Simulation summary

thermal atomic layer deposition of NiSi from Ni(EtCp)2, Si₂Cl₆ and H₂ (pulsed in that order) on NiSi(111) terminated by both nickel and silicon, doses: 10 Pa for 2 s then 100 Pa for 10 s then 100 Pa for 10 s, with 5 s purges by a mean-field microkinetic model on rev-vdW-DF2 (worse than guessing on published processes) (remark: this model missed its lab check; growth from the precursor alone may be false; the model has no sink for the precursor's carbon, so any that stays limits growth; unlimited, CVD-like growth from an endless supply of gas, off the film's composition, with solid C favoured) → net Ni atom uptake per ALD cycle at 400 °C 3.1 atoms/nm², net Si atom uptake per ALD cycle at 400 °C 0.00 atoms/nm²